DFT results

We ran r2SCAN+rVV10 on tetragonal BaHgSe₂ (112) (I4/mcm, tetragonal) and found that its valence band maximum below the vacuum level is 5.35 eV.